1. V_O near the a-La2O3/a-SiO2 interface, 1.6 angstroms inside the SiO2 (amorphous) from interface 1: HSE06 (remark: one site in one model; shallow levels aren't counted; the defect moves or rebonds away from this site) stable charge state q at EF = EV (amorphous La2O3) 2 e, q(EF = E_CBM), a-La2O3 0.00 e